Computed values

We ran r2SCAN meta-GGA on the O 1s core level of LiTa3O8 (space group C2/c) (reference: IrO2, in space group 136) and found that its binding energy relative to the valence band maximum is 527.91 eV, its ΔBE is -2.09 eV, its initial-state BE shift is -3.59 eV and its final-state contribution to the core-level shift is 1.50 eV.
We ran HSE06 hybrid DFT on the Zn 2p3/2 core level of Ag2ZnSiO4 (space group Pc) and found that its binding energy relative to the valence band maximum is 1016.79 eV.
When the Zn 2p3/2 core level of zinc-blende ZnS (space group F-43m) is calculated with HSE06 hybrid DFT, the binding energy relative to the valence band maximum is 1017.89 eV.
We ran r2SCAN meta-GGA on the Al 2p core level of θ-Al2O3 (space group C2/m) (reference: aluminium, in space group 225) and found that its binding energy relative to the valence band maximum is 72.25 eV, its ΔBE is -0.45 eV, its initial-state BE shift is -3.06 eV and its final-state contribution to the core-level shift is 2.61 eV.
When the Cl 2p3/2 core level of BiGaTeCl4 (space group I-4) is calculated with HSE06 hybrid DFT, the binding energy relative to the valence band maximum is 196.94 eV.
We ran HSE06 hybrid DFT on the Hg 4f7/2 core level of montroydite (HgO) (space group Pnma) and found that its binding energy relative to the valence band maximum is 97.27 eV.
We ran HSE06 hybrid DFT on the Lu 4d5/2 core level of Lu2(CN2)3 (space group R-3c) and found that its binding energy relative to the valence band maximum is 188.97 eV.
We ran r2SCAN meta-GGA on the Ba 3d core level of Ba3V4O13 (space group C2/c) (reference: barium, in space group 229) and found that its binding energy relative to the valence band maximum is 777.89 eV, its ΔBE is -2.61 eV, its initial-state BE shift is -4.84 eV and its final-state contribution to the core-level shift is 2.23 eV.
We ran r2SCAN meta-GGA on the N 1s core level of cubic CrN (reference: TiN, in space group 225) and found that its binding energy relative to the valence band maximum is 396.31 eV, its ΔBE is -0.86 eV, its initial-state BE shift is -1.06 eV and its final-state contribution to the core-level shift is 0.20 eV.
We ran r2SCAN meta-GGA on the Ti 2p core level of tetragonal Mg2TiO4 (reference: titanium, in space group 194) and found that its binding energy relative to the valence band maximum is 455.24 eV, its ΔBE is 1.44 eV, its initial-state BE shift is -0.77 eV and its final-state contribution to the core-level shift is 2.21 eV.
We ran HSE06 hybrid DFT on the Ge 3d5/2 core level of antiperovskite Sr3GeO (space group Pnma) and found that its binding energy relative to the valence band maximum is 27.50 eV.
When the Al 2p core level of α-Al4SiC4 (reference: aluminium, in space group 225) is calculated with r2SCAN meta-GGA, the binding energy relative to the valence band maximum is 72.44 eV, the ΔBE is -0.26 eV, the initial-state BE shift is -1.45 eV and the final-state contribution to the core-level shift is 1.19 eV.
When the O 1s core level of Ba2Bi2O5 (space group P21/c) is calculated with HSE06 hybrid DFT, the binding energy relative to the valence band maximum is 526.82 eV.
We ran HSE06 hybrid DFT on the W 4f7/2 core level of Ba2SrWO6 (space group R-3) and found that its binding energy relative to the valence band maximum is 32.37 eV.
We ran r2SCAN meta-GGA on the Te 3d core level of Cu2CdGeTe4 (space group I-42m) (reference: NiTe2, in space group 164) and found that its binding energy relative to the valence band maximum is 572.92 eV, its ΔBE is 0.30 eV, its initial-state BE shift is -0.39 eV and its final-state contribution to the core-level shift is 0.69 eV.
When the O 1s core level of ZnInGaO4 (space group R3m) is calculated with HSE06 hybrid DFT, the binding energy relative to the valence band maximum is 526.98 eV.
When the Se 3d core level of ordered CdTe0.5Se0.5 (space group P-4m2) (reference: 2H-NbSe2, in space group 194) is calculated with r2SCAN meta-GGA, the binding energy relative to the valence band maximum is 53.31 eV, the ΔBE is 0.21 eV, the initial-state BE shift is -0.34 eV and the final-state contribution to the core-level shift is 0.55 eV.
We ran HSE06 hybrid DFT on the O 1s core level of wolframite InNbO4 and found that its binding energy relative to the valence band maximum is 526.34 eV.
When the Lu 4d5/2 core level of pyrochlore Lu2Ti2O7 is calculated with HSE06 hybrid DFT, the binding energy relative to the valence band maximum is 188.37 eV.
When the V 2p core level of InVO4 (space group C2/m) (reference: vanadium, in space group 229) is calculated with r2SCAN meta-GGA, the binding energy relative to the valence band maximum is 515.15 eV, the ΔBE is 3.05 eV, the initial-state BE shift is 1.52 eV and the final-state contribution to the core-level shift is 1.53 eV.
We ran HSE06 hybrid DFT on the O 1s core level of SrSnO3 (space group Imma) and found that its binding energy relative to the valence band maximum is 526.43 eV.
When the Ag 3d core level of SrAgP (space group P6_3/mmc) (reference: silver, in space group 225) is calculated with r2SCAN meta-GGA, the binding energy relative to the valence band maximum is 369.40 eV, the ΔBE is 1.10 eV, the initial-state BE shift is 0.69 eV and the final-state contribution to the core-level shift is 0.42 eV.
When the Ga 2p3/2 core level of chalcopyrite CuGaTe2 is calculated with HSE06 hybrid DFT, the binding energy relative to the valence band maximum is 1114.34 eV.
When the Ge 3d core level of Ge2SeS (space group P21/m) (reference: germanium, in space group 227) is calculated with r2SCAN meta-GGA, the binding energy relative to the valence band maximum is 29.88 eV, the ΔBE is 0.52 eV, the initial-state BE shift is 0.09 eV and the final-state contribution to the core-level shift is 0.44 eV.
When the Si 2p core level of Gd2Si2O7 (space group Pnma) (reference: silicon, in space group 227) is calculated with r2SCAN meta-GGA, the binding energy relative to the valence band maximum is 99.16 eV, the ΔBE is 0.37 eV, the initial-state BE shift is -1.73 eV and the final-state contribution to the core-level shift is 2.10 eV.
We ran r2SCAN meta-GGA on the O 1s core level of Sr5Nb4O15 (space group P-3c1) (reference: IrO2, in space group 136) and found that its binding energy relative to the valence band maximum is 527.58 eV, its ΔBE is -2.42 eV, its initial-state BE shift is -3.72 eV and its final-state contribution to the core-level shift is 1.30 eV.
We ran r2SCAN meta-GGA on the Ba 3d core level of BaNb2O6 (space group Pbam) (reference: barium, in space group 229) and found that its binding energy relative to the valence band maximum is 777.96 eV, its ΔBE is -2.54 eV, its initial-state BE shift is -4.49 eV and its final-state contribution to the core-level shift is 1.95 eV.
We ran HSE06 hybrid DFT on the Mo 3d5/2 core level of ZrMo2O8 (space group C2/m) and found that its binding energy relative to the valence band maximum is 228.33 eV.
When the Ca 2p core level of calciotantite (CaTa4O11) (reference: calcium, in space group 225) is calculated with r2SCAN meta-GGA, the binding energy relative to the valence band maximum is 344.37 eV, the ΔBE is -1.83 eV, the initial-state BE shift is -4.44 eV and the final-state contribution to the core-level shift is 2.61 eV.
When the Sr 3d5/2 core level of SrV4O9 (space group P4/n) is calculated with HSE06 hybrid DFT, the binding energy relative to the valence band maximum is 130.27 eV.
When the In 3d core level of In7GeIrO8 (space group F-43m) (reference: indium, in space group 139) is calculated with r2SCAN meta-GGA, the binding energy relative to the valence band maximum is 443.35 eV, the ΔBE is -0.55 eV, the initial-state BE shift is -1.69 eV and the final-state contribution to the core-level shift is 1.14 eV.
We ran HSE06 hybrid DFT on the Lu 4d5/2 core level of Ba3Lu2O6 (space group I4/mmm) and found that its binding energy relative to the valence band maximum is 187.51 eV.